Simulation summary

amorphous In-Ga-Zn-O (In:Ga:Zn = 4:2:3), O atom (bonded to 3 In; 2.82 Å from the defect) at an O vacancy holding one H (charge +1; as H on metal; the missing O was bonded to 2 In and 1 Ga; nearest metals Ga at 1.6 Å, In at 2.1 Å, In at 2.9 Å, In at 3.1 Å and Ga at 3.2 Å); r2SCAN (remark: not checked against measurements; a learned potential made the glass; without the cell's charged background, about 0.2 eV higher per unit of positive charge; with the core hole its sign may differ); O 1s XPS binding energy shift (initial-state approximation) referenced to the mean of all O sites in the defect-free film: -0.33 eV; initial-state contribution to the O 1s binding energy shift, referenced to the same atom with no defect present: 0.04 eV
amorphous phase of InGaZnO4 (3 K/ps quench), O atom (bonded to 1 In and 2 Ga; 3.00 Å from the defect) at an O vacancy holding one H (charge +1; as H on metal; the missing O was bonded to 2 In, 1 Ga and 1 Zn; nearest metals Ga at 1.6 Å, Zn at 2.0 Å, In at 2.2 Å, In at 2.6 Å and Zn at 3.3 Å); r2SCAN (remark: not checked against measurements; a learned potential made the glass; without the cell's charged background, about 0.2 eV higher per unit of positive charge; with the core hole its sign may differ); O 1s XPS binding energy shift (initial-state approximation) referenced to the mean of all O sites in the defect-free film: 0.06 eV; initial-state contribution to the O 1s binding energy shift, referenced to the same atom with no defect present: 0.22 eV
amorphous In-Ga-Zn oxide (In:Ga:Zn = 2:1:1), O atom (bonded to 2 In, 1 Ga and 1 Zn; to 3 In and 1 Zn without the defect; 2.68 Å from the defect) at an O vacancy holding one H (charge -1; as H on metal; the missing O was bonded to 3 In and 1 Zn; nearest metals Zn at 1.8 Å, In at 2.2 Å, In at 2.7 Å, In at 2.8 Å and In at 3.4 Å); r2SCAN (remark: not checked against measurements; a learned potential made the glass; it may ionize in a larger cell; metals trap two of the electrons, and in HSE06 such forms are almost never as stable as charge +1; without the cell's charged background, about 0.2 eV higher per unit of positive charge; with the core hole its sign may differ); O 1s XPS binding energy shift (initial-state approximation) referenced to the mean of all O sites in the defect-free film: -0.28 eV; initial-state contribution to the O 1s binding energy shift, referenced to the same atom with no defect present: 0.14 eV
amorphous oxide of In and Zn in the atomic ratio 1:1, O atom (bonded to 2 In and 2 Zn; 3.32 Å from the defect) at interstitial H (charge -1; as a hydroxyl; nearest metals Zn at 2.4 Å, Zn at 2.4 Å, Zn at 2.5 Å, In at 2.7 Å and In at 3.0 Å); r2SCAN (remark: not checked against measurements; a learned potential made the glass; it may ionize in a larger cell; metals trap two of the electrons, and in HSE06 such forms are almost never as stable as charge +1; without the cell's charged background, about 0.2 eV higher per unit of positive charge; with the core hole its sign may differ); O 1s XPS binding energy shift (initial-state approximation) referenced to the mean of all O sites in the defect-free film: -0.27 eV; initial-state contribution to the O 1s binding energy shift, referenced to the same atom with no defect present: -0.50 eV
amorphous form of Ga2O3, O atom (bonded to 3 Ga; 2.72 Å from the defect) at an O vacancy holding two H (charge +2; as one H on metal and a hydroxyl; the missing O was bonded to 3 Ga; nearest metals Ga at 1.8 Å, Ga at 1.9 Å, Ga at 2.4 Å, Ga at 3.1 Å and Ga at 3.5 Å); r2SCAN (remark: not checked against measurements; a learned potential made the glass; without the cell's charged background, about 0.2 eV higher per unit of positive charge; with the core hole its sign may differ); O 1s XPS binding energy shift (initial-state approximation) referenced to the mean of all O sites in the defect-free film: 0.30 eV; initial-state contribution to the O 1s binding energy shift, referenced to the same atom with no defect present: 0.08 eV
amorphous oxide of In and Ga in the atomic ratio 3:1, O atom (bonded to 2 In and 1 Ga; 3.92 Å from the defect) at an O vacancy (charge +2; the missing O was bonded to 3 In; nearest metals In at 2.3 Å, In at 2.4 Å, In at 2.5 Å, In at 2.8 Å and Ga at 3.7 Å); r2SCAN (remark: not checked against measurements; a learned potential made the glass; without the cell's charged background, about 0.2 eV higher per unit of positive charge; with the core hole its sign may differ); O 1s XPS binding energy shift (initial-state approximation) referenced to the mean of all O sites in the defect-free film: -0.02 eV; initial-state contribution to the O 1s binding energy shift, referenced to the same atom with no defect present: 0.05 eV
amorphous oxide of Ga and Zn in the atomic ratio 2:1, O atom (bonded to 1 Ga and 2 Zn; 3.52 Å from the defect) at an O vacancy holding one H (charge -1; as H on metal; the missing O was bonded to 2 Ga and 2 Zn; nearest metals Ga at 1.1 Å, Ga at 1.7 Å, Zn at 2.5 Å, Ga at 3.2 Å and Zn at 3.4 Å); r2SCAN (remark: not checked against measurements; a learned potential made the glass; metals trap two of the electrons, and in HSE06 such forms are almost never as stable as charge +1; includes a lasting rearrangement of the glass; without the cell's charged background, about 0.2 eV higher per unit of positive charge; with the core hole its sign may differ); O 1s XPS binding energy shift (initial-state approximation) referenced to the mean of all O sites in the defect-free film: 0.20 eV; initial-state contribution to the O 1s binding energy shift, referenced to the same atom with no defect present: 0.20 eV
amorphous In-Ga-Zn-O (In:Ga:Zn = 1:3:2), O atom (bonded to 1 In, 1 Ga and 1 Zn; 2.87 Å from the defect) at an O vacancy (charge +2; the missing O was bonded to 1 In, 1 Ga and 2 Zn; nearest metals In at 2.4 Å, Zn at 2.5 Å, Zn at 2.8 Å, Ga at 3.0 Å and Ga at 3.3 Å); r2SCAN (remark: not checked against measurements; a learned potential made the glass; without the cell's charged background, about 0.2 eV higher per unit of positive charge; with the core hole its sign may differ); O 1s XPS binding energy shift (initial-state approximation) referenced to the mean of all O sites in the defect-free film: 0.16 eV; initial-state contribution to the O 1s binding energy shift, referenced to the same atom with no defect present: 0.35 eV
amorphous oxide of In and Zn in the atomic ratio 1:3, O atom (bonded to 2 In and 2 Zn; 2.99 Å from the defect) at interstitial H (charge -1; as H on metal; nearest metals Zn at 1.7 Å, Zn at 1.7 Å, Zn at 2.6 Å, Zn at 2.6 Å and Zn at 2.7 Å); r2SCAN (remark: not checked against measurements; a learned potential made the glass; usually not the lowest form at this charge; without the cell's charged background, about 0.2 eV higher per unit of positive charge; with the core hole its sign may differ); O 1s XPS binding energy shift (initial-state approximation) referenced to the mean of all O sites in the defect-free film: -0.12 eV; initial-state contribution to the O 1s binding energy shift, referenced to the same atom with no defect present: -0.61 eV